compound  space group  system  experimental value  theory  electron work function [eV]
TiTe₃  P2₁/m  (001)-oriented surface  -  r²SCAN+rVV10  4.83
ZrZnGe2  P4/nmm  (113) surface  -  r²SCAN  4.33
DyTaN₂  Pnma  (102)-oriented surface  -  r²SCAN  2.55
CaPdSn  Pnma  (101)-oriented surface  -  r²SCAN  3.04
ScAl₂B₆  P6/mmm  (0001)-oriented surface  -  r²SCAN+rVV10  4.30
hcp Hf  -  (112̄0)-oriented surface  Hf (P63/mmc): work function = 3.6 eV (thermionic)  r²SCAN+rVV10  3.20
Ta₅P₆  P6₃/mcm  (0001)-oriented surface  -  r²SCAN  3.31
Hf₂Ta₂Rh  I4/mmm  (110)-oriented surface  -  r²SCAN  4.36
A15 Nb₃Pt  Pm3̄n  (221)-oriented surface  -  GGA-PBEsol  4.05
TiS  P6̄m2  (112̄0)-oriented surface  -  LDA  3.87
BaAl₅  P6/mmm  (112̄1)-oriented surface  -  r²SCAN+rVV10  3.61
Cu₂SeCl  I4̄2d  (102)-oriented surface  -  r²SCAN+rVV10  5.62
Pd₁₃Si₂  P1̄  (112̄)-oriented surface  -  r²SCAN  5.05
CrO₂  Pnma  (001)-oriented surface  -  r²SCAN+U+rVV10  6.54
Ta2SiC  P63/mmc  (10-10) surface  -  r²SCAN  4.03
Tm₁₃In₂  P1̄  (032)-oriented surface  -  r²SCAN  3.41
Mo₁₃O₃₃  C2  (101)-oriented surface  -  r²SCAN  4.62
Nb₅Ga₂Sb  I4/mcm  (100)-oriented surface  -  r²SCAN  3.94
PrRhIn2  Cmcm  (112) surface  -  r²SCAN  3.89
V₃Co  Pm3̄n  (110)-oriented surface, no spin  -  r²SCAN  4.10
half-Heusler MgNiSb  -  (110)-oriented surface, no spin  -  r²SCAN  4.26
Mg₃Pt₅  Cmmm  (111)-oriented surface  -  r²SCAN+rVV10  4.28
Ce₃Rh₄  R3̄  (145̄0)-oriented surface  -  r²SCAN  3.40
Ca₃IrZn₂  Pnma  (100)-oriented surface  -  r²SCAN  3.03
Zr2GeN  P63/mmc  (10-10) surface  -  r²SCAN  3.34
Hf₂O  Pnnm  (120)-oriented surface  -  r²SCAN  3.76
L12-ordered CoPt₃  -  (221)-oriented surface  -  r²SCAN+rVV10  5.16
MgHfAu₄  C2/m  (111̄)-oriented surface  -  r²SCAN  4.26
Heusler ScPd₂Sn  Fm3̄m  (211)-oriented surface  -  r²SCAN  3.95
WMoB  Fmmm  (113)-oriented surface  -  r²SCAN  4.74
Sc₆N₅  C2/m  (101̄)-oriented surface  -  LDA  3.00
PdRhO2  R-3m  (10-11) surface  -  r²SCAN  5.63